- RbFeCl3 (C2/c): r2SCAN+U D_calc 3.13 g/cc, energy relative to the most stable decomposition products -18 meV/atom
- Sc2ClF5 (P2/m): r2SCAN+rVV10 D_calc 2.55 g/cc, energy relative to the most stable decomposition products 32 meV/atom, atomisation energy per atom 5.73 eV/atom
- LiFeAs2O7 (P2_1): r2SCAN+U D_calc 3.81 g/cc, energy relative to the most stable decomposition products 7 meV/atom
- U2O3 (P-3m1): r2SCAN+U D_calc 11.16 g/cc
- Ni2MnTeO6 (R3): r2SCAN+U D_calc 6.06 g/cc, energy relative to the most stable decomposition products 13 meV/atom
- antifluorite K2Te: r2SCAN meta-GGA D_calc 2.50 g/cc, energy relative to the most stable decomposition products -179 meV/atom, atomisation energy per atom 2.55 eV/atom [measured: density 2.51 g/cm³ (fluorite, X-ray), cohesive energy 2.52 eV per atom (heats of formation)]
- Ba2CrRuO6 (Fm-3m): r2SCAN+rVV10 D_calc 7.00 g/cc, energy relative to the most stable decomposition products -24 meV/atom, atomisation energy per atom 5.66 eV/atom
- HfF4 (I4/mmm): r2SCAN meta-GGA D_calc 6.46 g/cc [measured: HfF4 (C2/c): density 7.1 g/cm³]
- KNaMn2O4 (P2_1/m): r2SCAN+U+rVV10 D_calc 4.10 g/cc
- SrAgSi (P-6m2): r2SCAN meta-GGA D_calc 4.93 g/cc, energy relative to the most stable decomposition products 97 meV/atom, atomisation energy per atom 3.46 eV/atom, total DOS at the Fermi energy 0.58 per eV per atom
- SnVF5 (Ima2): r2SCAN+U D_calc 3.00 g/cc, energy relative to the most stable decomposition products 40 meV/atom
- Rb2K2RhO4 (C2/m): r2SCAN meta-GGA D_calc 3.84 g/cc, energy relative to the most stable decomposition products 0 meV/atom, atomisation energy per atom 3.52 eV/atom